Simulation summary

TaSbSe5 (space group I4mm) / AM05 / electronic density of states near the Fermi level (within about 0.2 eV) 0.451 states/eV per atom
CoNi3 (space group I4/mmm, #139), ε_[001] = +3%, uniaxial / PBEsol / volume per atom 10.5 A^3/atom